DFT (r2SCAN) run on Ca2PtPuO6 [C2/m] finished: V/N = 14 Å³ per atom